| formula | symmetry | case | theory | remark | result |
|---|---|---|---|---|---|
| lanthanum yttrium lutetium oxide LaY<sub>2</sub>LuO<sub>6</sub> | No. 156 | - | MACE-MPA-0 (machine-learned potential) | - | wavenumber of the lowest-lying optical phonon at the Brillouin zone centre (negative if imaginary) 61.62 cm⁻¹ |
| cesium nickel fluoride Cs<sub>2</sub>NiF<sub>5</sub> | No. 123 | - | PBEsol+U | - | largest on-site spin moment 0.878 μB |
| La-Au-Zn-Ag compound La<sub>2</sub>AuZnAg<sub>2</sub> | No. 8 | - | HSE03 | - | D(E) averaged from about 0.4 eV below to about 0.4 eV above E<sub>F</sub> 0.636 states/eV per atom |
| CsKScBiTe<sub>4</sub> | No. 10 | - | r²SCAN+D3(BJ) | - | formation enthalpy -1.1 eV/atom |
| L12-ordered NiPt<sub>3</sub> | - | - | r²SCAN-L | doubtful | net spin moment 0.4 μB per atom |
| lithium chromium selenide LiCrSe<sub>2</sub> | No. 160 | - | HSE12s | - | calculated bandgap 1.4 eV |
| CaCo<sub>2</sub>SiSb | No. 107 | +1.2% biaxial strain in the (001) plane | DFT (r2SCAN) | - | D(E) averaged from about 0.2 eV below to about 0.2 eV above E<sub>F</sub> 0.617 states/eV per atom; strain energy 2.557 meV per atom; average in-plane normal stress (+ tensile, − compressive) 1.869 GPa |
| N<sub>2</sub>SeS<sub>2</sub>O<sub>2</sub> | No. 15 | - | r²SCAN+D3(BJ) | without LO-TO splitting | highest-frequency Γ mode without LO–TO splitting 1213 cm⁻¹ |